Simulation summary

When the reaction [C6H5N]H* + MoCp2H2 → [C6H5N]MoH(C5H5)2* + H2 (MoCp2H2 = bis(cyclopentadienyl)dihydridomolybdenum) at a full inhibitor layer of aniline (bound by aniline → C6H6N* + ½ H2; 4.5 per nm²), less one molecule per cell, on pristine (100) surface of TiN (1.78 nm² periodic slab, gas held at 10 Pa) is calculated with transition-state theory on rev-vdW-DF2//r²SCAN+rVV10 (remark: not checked against measurements; a higher saddle may lie on the way; a spectator ligand has slipped on or left its metal; an unconfirmed saddle; with estimated vibrations), the Arrhenius activation energy referenced to the adsorbed state at 250 °C is 3.52 eV, the log10 of the forward rate constant from the adsorbed state (s⁻¹) at 250 °C is -21.6 and the log10 of the reaction probability at 250 °C is -36.0. When the etch step (*O)3Si(CH3) + HF(g) → (*O)3SiF + CH4(g) (HF replacing CH3) on (101) surface of α-cristobalite SiO2 with a single-silanol density of 4.9 nm⁻² (cell area 1.63 nm²) is calculated with HSE06-D3(BJ)//r²SCAN+rVV10 (remark: r2SCAN+rVV10 missed its lab check on barriers), the barrier height ΔE‡ above the adsorbed pre-reaction complex is 2.23 eV, the energy of the transition state with respect to the infinitely separated reactants is 1.65 eV and the reverse barrier height measured from the adsorbed product state is 3.02 eV. When Ni substituting for Al (Ni_{Al}) in Al7InN8 (Cm, no. 8) (ordered alloy, Wyckoff position 2a, coordinated by 4 N at an average distance of 1.91 Å) is calculated with DD-RSH-CAM (remark: this method missed its lab check), the maximum stable charge state, q_max is 1 e and the lowest stable defect charge state is -1 e. We ran DFT-HSE06 on Ti substituting for Ga (Ti_{Ga}) in gallium arsenide (GaAs) (charge-state-specific ground-state geometry) and found that its lowest principal elastic dipole moment at charge 0 (positive sign: defect expands the lattice) is 2.2 eV, its intermediate eigenvalue of the elastic dipole tensor in charge state 0 (positive for lattice expansion) is 2.2 eV and its maximum eigenvalue of the elastic dipole tensor P_ij for q = 0 (positive = expansive) is 3.7 eV.